First-principles data

With DFT-r2SCAN, we obtain for bulk SnO2 (P42/mnm) in which F substitutes for 2.08 mol% of the O (dopant density 1.1×10²¹ cm⁻³) (periodically repeated neutral dopants, lattice constants fixed at the undoped r2SCAN values, no SOC) (remark: not checked against measurements) a Fermi energy E_F above the conduction-band minimum (CBM) of 1.274 eV.

With transition-state theory on rev-vdW-DF2//r²SCAN+rVV10, we obtain for the reaction Mo(NtBu)2(NMe2)2 → Mo(NtBu)2(NMe2)* + NMe2* (Mo(NtBu)2(NMe2)2 = bis(tert-butylimido)bis(dimethylamido)molybdenum) at a full inhibitor layer of 3-hexyne (bound by hexyne → C6H9* + ½ H2; 2.8 per nm²), less one molecule per cell, on bare TiN(100) (1.78 nm² cell, gas at 10 Pa) (remark: not checked against measurements; from a constrained structure, not a true saddle; with estimated vibrations) an Arrhenius activation energy at 250 °C, relative to the adsorbed state of 1.56 eV, a log10 of the rate constant from the adsorbed state in s⁻¹ at 250 °C of -6.5 and a log10 of the forward rate per site in s⁻¹ at 250 °C, ignoring the reverse reaction of -14.5.

Calculations on the titanium interstitial in m-zirconia (under the most favourable growth conditions for the dopant, Δμ_Ti = -0.28 eV relative to the elemental phase) with r²SCAN with HSE06 band edges (remark: a lower state may be missing; not checked against measurements) yield a defect formation energy at mid-gap of -0.67 eV.

Calculations on a defect pair of a gallium-for-silicon substitution and the hydrogen interstitial in alpha-quartz silica (charge +1, spin 1/2, about C1 symmetry, nucleus: Si with 4 O at 1.58 to 1.70 Å, 1.7 Å from the atom with the most spin) with DFT-HSE06 (remark: HSE06, which gave the structure, may spread the hole too far; the isotropic part lacks core polarization) yield a ²⁹Si isotropic hyperfine coupling constant of 29.9 MHz and an anisotropic ²⁹Si hyperfine constant b (A∥ = a + 2b) of 0.66 MHz.

With DFT-HSE06, we obtain for the fluorine interstitial in zinc oxide (remark: a lower state may be missing; this method missed its lab check on levels) a ZPL of the conduction-band-to-defect transition (initial charge state 0) of 1.67 eV, a structural relaxation energy after a defect of charge 0 captures an electron of 1.57 eV, an average phonon energy for electron capture in charge state 0 of 47 meV and a classical nonradiative multiphonon (NMP) barrier for electron capture in charge state 0 of 0.00 eV.

Calculations on a Zn atom (bonded to 5 O; 3.06 Å from the defect) at interstitial H (charge +1; as a hydroxyl; nearest metals Zn at 2.3 Å, Ga at 2.4 Å, Zn at 2.8 Å, Zn at 2.9 Å and Zn at 3.1 Å) in a-InGaZnO4 (low density, 5.53 g/cc) with DFT-r2SCAN (remark: such values missed their lab check; a learned potential made the glass) yield a QCC C_Q for Zn-67 of -17.0 MHz and an EFG tensor asymmetry of 0.33.

With PBEsol + a Boltzmann size-effect model, we obtain for α-LiBi (Fuchs–Sondheimer p = 0, no grain-boundary scattering, averaged over orientations) (remark: not checked against measurements; its bulk resistivity comes from a calculation that missed its lab check) a square-wire resistivity at 295 K and 5 nm linewidth of 33.1 μΩ·cm, a square-wire resistivity at 295 K and 10 nm linewidth of 21.6 μΩ·cm, a square-wire resistivity at 295 K and 20 nm linewidth of 15.9 μΩ·cm and a square-wire resistivity at 295 K and 50 nm linewidth of 12.7 μΩ·cm.

Calculations on B–O bond rupture in the monoanion [BF2(OH)-OH]⁻ on reaction with HF in aqueous medium (3 additional explicit water molecules, 1 M etchant, dissociative pathway) with r²SCAN-D4/SMD//B3LYP-D4 (remark: this method missed its lab check; no saddle was found, so a constrained structure stands in for it) yield a Gibbs energy of the first transition state relative to the separated reactants (B-O breaks, 25 °C) of 46.7 kJ/mol and a free energy of the second transition state (formation of the B–F bond) relative to the isolated reactants at 25 °C of 54.0 kJ mol⁻¹.